| formula | case | theory | remark | zinc-67 quadrupolar coupling C_Q [MHz] |
|---|---|---|---|---|
| amorphous InGaZnO4 generated with a cooling rate of 3 K/ps | Zn atom (bonded to 4 O; 3.92 Å from the defect) at an O vacancy (charge 0; the missing O was bonded to 1 In, 1 Ga and 2 Zn; nearest metals Ga at 1.7 Å, Zn at 1.7 Å, In at 2.6 Å, Zn at 2.8 Å and Ga at 3.7 Å) | HSE06 on r2SCAN geometries | such values missed their lab check; a learned potential made the glass | 23.1 |